First-principles data

Compound  System  Method  Remark  Result
bare W(110)  reaction [C5H14NSi]* + AlEt3 → Et* + [C5H14NSi]AlEt2* (AlEt3 = triethylaluminium) at a full inhibitor layer of (dimethylamino)trimethylsilane (bound by SiMe3(NMe2) → SiC5H14N* + ½ H2; 2.0 per nm²), 1.48 nm² cell  rev-vdW-DF2//r²SCAN+rVV10  not checked against measurements  TS energy relative to separated reactants 1.45 eV; surface reaction barrier starting from the adsorbed state 2.03 eV; ΔE, separated reactants → adsorbed products 0.31 eV
amorphous Al2O3 with 7.2 OH per 100 Å² of surface  reaction MoCl5 → MoCl4* + Cl* at a full inhibitor layer of ethanol (bound by EtOH + OH* → C2H5O* + H2O; 5.4 per nm²), A = 1.11 nm² per cell  rev-vdW-DF2//r²SCAN+rVV10  not checked against measurements; one patch of a glass that a learned potential made; the slab has a lower form; the top may be a constrained point on the way into the layer  TS energy relative to separated reactants 0.46 eV; inhibitor-induced shift in transition-state energy (inhibited minus uninhibited surface, each at its best site) 1.88 eV
hydroxylated monoclinic ZrO2(-111), with 4.5 bridging OH per nm²  reaction O-H* + Ru(EtCp)2 → O-Ru(EtCp)* + EtCpH (Ru(EtCp)2 = bis(ethylcyclopentadienyl)ruthenium) at a full inhibitor layer of bis(dimethylamino)dimethylsilane (bound by SiMe2(NMe2)2 + H* → SiC4H12N* + C2H7N; 2.3 per nm²), less one molecule per cell,, 1.33 nm² cell  optB88-vdW//r²SCAN+rVV10  not checked against measurements  TS energy relative to separated reactants 1.20 eV; surface reaction barrier starting from the adsorbed state 2.60 eV; inhibitor-induced shift in transition-state energy (inhibited minus uninhibited surface, each at its best site) 0.67 eV; ΔE, separated reactants → adsorbed products 0.28 eV; reaction energy from the separated reactants to the separated products 0.58 eV
clean TiN(100)  reaction Mo(PhEt)2 → C16H19Mo* + H* (by C-H scission, on the surface's metal atoms; Mo(PhEt)2 = bis(ethylbenzene)molybdenum) at a full inhibitor layer of aniline (bound by aniline → C6H6N* + ½ H2; 4.5 per nm²), A = 1.78 nm² per cell  r²SCAN+rVV10  not checked against measurements; a structure isn't fully relaxed; from a constrained structure, not a true saddle  TS energy relative to separated reactants 3.76 eV; surface reaction barrier starting from the adsorbed state 4.46 eV; inhibitor-induced shift in transition-state energy (inhibited minus uninhibited surface, each at its best site) 3.83 eV
clean (111) surface of copper  reaction Hf(NMe2)4 → C8H23HfN4* + H* (by C-H scission; Hf(NMe2)4 = tetrakis(dimethylamido)hafnium) at a full inhibitor layer of HCOOH (bound by HCOOH → CHO2* + ½ H2; 6.7 per nm²), A = 1.48 nm² per cell  rev-vdW-DF2//r²SCAN+rVV10  not checked against measurements; an unconfirmed saddle; the inhibitors move aside, over an unknown barrier  TS energy relative to separated reactants -0.25 eV; surface reaction barrier starting from the adsorbed state 0.57 eV
Si(100)-(2×1), with one H on each dimer atom  reaction Si-H* + Ru(EtCp)2 → Si-Ru(EtCp)* + EtCpH (Ru(EtCp)2 = bis(ethylcyclopentadienyl)ruthenium) at a full inhibitor layer of butylphosphonic acid (bound by BuPO3H2 + H* → PC4H10O3* + H2; 5.1 per nm²), less one molecule per cell,, 1.18 nm² cell  HSE06-D3(BJ)//r²SCAN+rVV10  not checked against measurements; a structure isn't fully relaxed; a surface atom is drawn up, over an unknown barrier; from a constrained structure, not a true saddle; its electronic state is in doubt; other bonds change too  TS energy relative to separated reactants 6.47 eV; surface reaction barrier starting from the adsorbed state 7.22 eV
SiN:H (amorphous, H content 20 at.%, model Si44N62H26)  reaction Si-H + HBr → Si-Br + H2 of one molecule with one Si-H bond, minimum over the sampled bonds of this type  rev-vdW-DF2 on r²SCAN+rVV10 geometries  barely checked against measurements; the glass is a bond-switching model; probably about 0.2 eV too low, to judge by coupled cluster on molecules; the molecule may have easier ways to react  reaction barrier measured from the free molecule and the empty glass 0.74 eV
clean (0001) surface of ruthenium  reaction [C4H9S]* + Ta(NMe2)5 → NMe2* + [C4H9S]Ta(NMe2)4 (Ta(NMe2)5 = pentakis(dimethylamido)tantalum) at a full inhibitor layer of butanethiol (bound by BuSH → C4H9S* + ½ H2; 5.7 per nm²), A = 1.57 nm² per cell  optB88-vdW//r²SCAN+rVV10  not checked against measurements; a surface atom is drawn up, over an unknown barrier; an inhibitor lifts off the surface, over an unknown barrier; from a constrained structure, not a true saddle  TS energy relative to separated reactants 7.28 eV; surface reaction barrier starting from the adsorbed state 8.16 eV
amorphous SiO2 with 4.1 OH per nm²  reaction O-H* + Mo(PhEt)2 → O-Mo(PhEt)(PhEt·H)* (Mo(PhEt)2 = bis(ethylbenzene)molybdenum) at a full inhibitor layer of trimethoxy(propyl)silane (bound by Si(nPr)(OMe)3 + H* → SiC5H13O2* + CH4O; 2.8 per nm²), less one molecule per cell,, 1.45 nm² cell  optB88-vdW//r²SCAN+rVV10  not checked against measurements; an unconfirmed saddle; one patch of a glass that a learned potential made; the slab has a lower form  TS energy relative to separated reactants 0.33 eV; surface reaction barrier starting from the adsorbed state 1.55 eV; inhibitor-induced shift in transition-state energy (inhibited minus uninhibited surface, each at its best site) 0.84 eV
bare Pt(111)  reaction Hf(MeCp)2Me2 → C14H19Hf* + H* (by C-H scission; Hf(MeCp)2Me2 = dimethylbis(methylcyclopentadienyl)hafnium), 1.07 nm² cell  optB88-vdW//r²SCAN+rVV10  r2SCAN+rVV10 missed its lab check on barriers; a lower path may exist; its electronic state is in doubt  TS energy relative to separated reactants -1.29 eV
β-Si3N4(0001) with 6.0 OH and 6.0 NH per nm²  reaction Mo(C6H6)2 → Mo(C6H6)* + C6H6, 1.50 nm² cell  rev-vdW-DF2//r²SCAN+rVV10  r2SCAN+rVV10 missed its lab check on barriers; a lower path may exist; a structure isn't fully relaxed; from a constrained structure, not a true saddle; the slab has a lower form  TS energy relative to separated reactants 2.34 eV
amorphous HfO2 with 6.7 OH per nm²  reaction O-H* + Hf(OtBu)4 → O-Hf(OtBu)3* + tBuOH (Hf(OtBu)4 = tetrakis(tert-butoxo)hafnium) at a full inhibitor layer of acetylacetone (enol) (bound by Hacac + OH* → C5H7O2* + H2O; 3.3 per nm²), less one molecule per cell,, 1.19 nm² cell  HSE06-D3(BJ)//r²SCAN+rVV10  not checked against measurements; a surface atom is drawn up, over an unknown barrier; an unconfirmed saddle; one patch of a glass that a learned potential made  TS energy relative to separated reactants 1.07 eV; inhibitor-induced shift in transition-state energy (inhibited minus uninhibited surface, each at its best site) 3.20 eV
Cu2O(100) model of the Cu native oxide, with 5.6 bridging OH sites per nm²  reaction O-[C3H9Si]* + MoCl5 → O-MoCl4* + [C3H9Si]Cl at a full inhibitor layer of (dimethylamino)trimethylsilane (bound by SiMe3(NMe2) + H* → SiC3H9* + C2H7N; 2.8 per nm²), less one molecule per cell,, A = 1.43 nm² per cell  HSE06-D3(BJ)//r²SCAN+rVV10  not checked against measurements; an unconfirmed saddle; its electronic state is in doubt  TS energy relative to separated reactants 0.19 eV; surface reaction barrier starting from the adsorbed state 2.35 eV
amorphous TiO2 with 4.1 OH per 100 Å² of surface  reaction O-[C3H9Si]* + MoCl5 → O-MoCl4* + [C3H9Si]Cl at a full inhibitor layer of (dimethylamino)trimethylsilane (bound by SiMe3(NMe2) + H* → SiC3H9* + C2H7N; 3.4 per nm²), A = 1.46 nm² per cell  optB88-vdW//r²SCAN+rVV10  not checked against measurements; a surface atom is drawn up, over an unknown barrier; an unconfirmed saddle; one patch of a glass that a learned potential made; other bonds change too  TS energy relative to separated reactants 0.24 eV; surface reaction barrier starting from the adsorbed state 0.95 eV
hydrogenated amorphous silicon carbonitride (SiCN:H) with 21% H (modelled as Si46N32C26H28)  reaction Si-H + NH3 → Si-NH2 + H2 of one molecule with one Si-H bond, lowest found in a search over such bonds  rev-vdW-DF2 on r²SCAN+rVV10 geometries  barely checked against measurements; the glass is a bond-switching model; this glass's gap and easiest reactions may be those of defects; probably about 0.2 eV too low, to judge by coupled cluster on molecules  reaction barrier measured from the free molecule and the empty glass 0.60 eV
bare C54-phase TiSi2(001)  reaction Hf(NMe2)4 → Hf(NMe2)3* + NMe2* (Hf(NMe2)4 = tetrakis(dimethylamido)hafnium) at a full inhibitor layer of bis(dimethylamino)dimethylsilane (bound by SiMe2(NMe2)2 → SiC4H12N* + C2H6N*; 1.3 per nm²), A = 1.57 nm² per cell  r²SCAN+rVV10  not checked against measurements; the inhibitors move aside, over an unknown barrier; the slab has a lower form  TS energy relative to separated reactants 2.43 eV; surface reaction barrier starting from the adsorbed state 3.12 eV; inhibitor-induced shift in transition-state energy (inhibited minus uninhibited surface, each at its best site) 5.25 eV
organosilicate glass (SiCOH) with 25% of its bridges as Si-CH2-Si (Si32C16O48H32 model)  reaction Si-C + HCl → Si-Cl + H-C of one molecule with one Si-C bond, one bond selected for low E_TS, r = 1.87 Å, θ(Si–C–X) = 108°/108°/120°, nearest neighbors of attacked Si: 2 O and 2 C, of leaving C: 2 H and 2 Si  r²SCAN on r²SCAN+rVV10 geometries  barely checked against measurements; the glass is a bond-switching model; probably about 0.2 eV too low, to judge by coupled cluster on molecules  reaction barrier measured from the free molecule and the empty glass 1.32 eV; E_TS − E(lowest state of the molecule beside the bond) 1.41 eV
Ta2O5 with an amorphous structure  reaction Ta-O + HF → Ta-F + H-O of one molecule with one Ta-O bond, for one representative 1.84 Å Ta–O bond, attacked Ta coordinated by 6 O, leaving O by 2 Ta, Ta–O–Ta angle 145°  r²SCAN on r²SCAN+rVV10 geometries  barely checked against measurements; a learned potential made the glass; other bonds change too; probably about 0.2 eV too low, to judge by coupled cluster on molecules; the search is unsure in glasses with a metal; the attacked bond doesn't fully break; a higher saddle may lie on the way  reaction barrier measured from the free molecule and the empty glass 1.52 eV; E_TS − E(lowest state of the molecule beside the bond) 1.46 eV
a-MoO3 surface (4.1 OH nm⁻²) representing the native oxide of molybdenum  reaction O-H* + Hf(NMe2)4 → O-Hf(NMe2)3* + HNMe2 (Hf(NMe2)4 = tetrakis(dimethylamido)hafnium) at a full inhibitor layer of aniline (bound by aniline + OH* → C6H6N* + H2O; 2.7 per nm²), A = 1.46 nm² per cell  r²SCAN+rVV10  not checked against measurements; a structure isn't fully relaxed; from a constrained structure, not a true saddle; its electronic state is in doubt; one patch of a glass that a learned potential made  TS energy relative to separated reactants -0.79 eV; surface reaction barrier starting from the adsorbed state 1.14 eV
clean NiAl(110)  reaction MoO2Cl2 → MoO2Cl* + Cl*, A = 0.92 nm² per cell  RPBE//r²SCAN+rVV10  r2SCAN+rVV10 missed its lab check on barriers; a higher saddle may lie on the way  TS energy relative to separated reactants -0.70 eV
clean (110) surface of molybdenum  reaction MoCl5 → MoCl5* (between the inhibitors) at a full inhibitor layer of butanal (bound by butanal → C4H7O* + ½ H2; 5.9 per nm²), less one molecule per cell,, A = 1.54 nm² per cell  r²SCAN+rVV10  not checked against measurements; the inhibitors move aside, over an unknown barrier; the top may be a constrained point on the way into the layer  TS energy relative to separated reactants -1.39 eV